PtPdSi4(11-20) surface (R-3m), 8.7 Å film; DFT (PBE); electronic density of states near the Fermi level (within about 0.2 eV): 0.431 states/eV per atom
Cs2Se3(100) surface (Cmc2_1), 12.2 Å film; DFT (PBE); specific surface energy: 0.15 J/m2